Calculated properties

According to r²SCAN+rVV10, Rb2LiCmI6 in #225 has an average volume per atom of 42.0 Å^3/atom.
According to r²SCAN+rVV10, AgCr2Te4 in #227 has a shear modulus G of 12.3 GPa, a modulus of elasticity of 34.6 GPa, a negative ratio of transverse to axial strain of 0.40, a crystallographic density D_x of 6.44 g cm⁻³, a B of 59.1 GPa and a universal anisotropy index A^U of 0.01.
According to r²SCAN, Rh4Pd2Sn2B in #139 has an average volume per atom of 14.6 Å^3/atom.
According to r²SCAN, SrAg2O3 in #59 has an average Ag Bader charge of 0.84 e, an average Sr Bader charge of 1.61 e and an average O Bader charge of -1.10 e.
At the r²SCAN level, Co2PdGa3 in #123 shows a shear modulus G of 68.0 GPa, a modulus of elasticity of 181 GPa, a negative ratio of transverse to axial strain of 0.33, a crystallographic density D_x of 9.49 g cm⁻³, a B of 174 GPa and a universal anisotropy index A^U of 0.64.
At the r²SCAN+rVV10 level, Sr3ScAs3 in #64 shows an electron effective mass for density of states calculations of 2.1 m_0, an effective density of states in the conduction band at 300 K of 7.6e+19 per cm³, an energy offset of the second conduction band from the first of 0.05 eV, a hole eff. mass of 1.3 m_0, a density of states effective mass of holes of 2.0 m_0 and an effective density of states at the valence band edge at 300 K of 7.2e+19 per cm³.
According to r²SCAN+rVV10, In3Se in #74 has a Se-site V_zz of -9.07 ×10²¹ V/m² and an electric field gradient asymmetry η at the selenium nucleus of 0.53.
At the r²SCAN+U level, TiW(PO4)3 in #161 shows a P-site V_zz of -2.19 ×10²¹ V/m² and an electric field gradient asymmetry η at the phosphorus nucleus of 0.30.